Calculated properties

Task: estimate the hybrid DFT (HSE06) result for neutral Zn on the Ni site (Zn$_{Ni}$) in Zr$_3$PtNi$_2$Zn$_3$ (P31m, no. 157) (27 atoms per supercell, pure elements as reference) (remark: doubtful: it includes the strain energy of another functional's geometry).
Answer: formation enthalpy 0.47 eV